Computed values

Fe7Ga in I4/mmm
functional: rMS-RPBEl
remark: doubtful: it includes the strain energy of another functional's geometry
formation energy: -0.08 eV per atom